DFT results

AlAs3Ga3Sb (space group P3m1) by DFT-r2SCAN => formation energy -0.40 eV per atom
Sc2ZrIn (space group P4/mmm) by MS0 => formation energy -0.31 eV per atom
LaMnSi (space group P4/nmm) by DFT-PBEsol => formation energy -0.52 eV per atom
Cu6SbTe8V (space group P-4m2) by MACE-MPA-0 (machine-learned potential) => formation energy -0.10 eV per atom
Hg2Pb3SnTe6 (space group P3m1) by OFR2 (remark: doubtful: it includes the strain energy of another functional's geometry) => formation energy -0.27 eV per atom
As3GeV12 (space group Fm-3) by DFT-PBEsol => formation energy -0.48 eV per atom
AuGaSTe (space group Cc) by DFT-HSE06 => formation energy -0.40 eV per atom
WRu2Ni3Al4 (space group P4mm) by DFT-PBEsol => formation energy -0.52 eV per atom
CdCuO2 (space group I-42d) by DFT-PBEsol => formation energy -0.66 eV per atom
Ge3Hf4Ru8Sn (space group Pm-3m) by r2SCAN-L => formation energy -0.62 eV per atom
AgAu2NiPd2 (space group P3m1) by DFT-r2SCAN => formation energy 0.04 eV per atom
Cu2NbRh2W (space group Imm2) by DFT-r2SCAN => formation energy 0.05 eV per atom
S8Sn3Ti (space group P3m1) by DFT (LDA) (remark: doubtful: it includes the strain energy of another functional's geometry) => formation energy -0.71 eV per atom
HfFeAs (space group P-62m) by PET-OMat-S (machine-learned potential) (remark: not the ground state) => formation energy -0.65 eV per atom
BaSrMgGa2As4 (space group Cm) by SevenNet-l3i5 (machine-learned potential) => formation energy -0.75 eV per atom
CCr2Ni2 (space group R-3m) by DFT-PBEsol => formation energy 0.03 eV per atom
BaCa4P2Sb2Sr (space group I4mm) by DFT-HSE06 => formation energy -1.13 eV per atom
Ir2MgO6 (space group P-42_1m) by MACE-MPA-0 (machine-learned potential) => formation energy -1.29 eV per atom
Mg2Pb3Se4Te (space group Imm2) by DFT-PBEsol => formation energy -0.57 eV per atom
Ni2AgAl4 (space group R-3m) by DFT-HSE06 (remark: doubtful: it includes the strain energy of another functional's geometry) => formation energy -0.28 eV per atom
GaN4ScY2 (space group I-4m2) by TPSS (remark: doubtful: it includes the strain energy of another functional's geometry) => formation energy -1.31 eV per atom
CaCs2O4Sn (space group P1) by DFT-r2SCAN => formation energy -2.01 eV per atom
chalcopyrite ZnSiP2 (space group I-42d) by DFT-HSE06 (remark: doubtful: it includes the strain energy of another functional's geometry) => formation energy -0.38 eV per atom [experiment: formation enthalpy = -123.9 kJ/mol]
NTiZr3 (space group Pm-3m) by DFT-HSE06 (remark: doubtful: it includes the strain energy of another functional's geometry) => formation energy -0.76 eV per atom
C4MoNbSi2 (space group P3m1), P3m1 order with 20% unlike pairs by DFT-r2SCAN => formation energy 0.04 eV per atom
Bi2Ca5O2 (space group P4/mmm) by MS-B86bl => formation energy -1.72 eV per atom
MnMoPtNi (space group Pmmm) by DFT-PBEsol (remark: doubtful) => formation energy -0.16 eV per atom
Ba4BiPS (space group I4mm) by DFT-HSE06 => formation energy -1.26 eV per atom
GaMg2O8Sc3 (space group R-3m) by DFT-PBEsol => formation energy -3.07 eV per atom
Mg2Rb4SiSn (space group Amm2) by DFT-HSE06 => formation energy -0.04 eV per atom
PbSn2MgTe4 (space group Pmm2) by PET-OMAD-S (machine-learned potential) => formation energy -0.42 eV per atom
Ba2CdH6 (space group I4/mmm) by DFT (LDA) => formation energy -0.49 eV per atom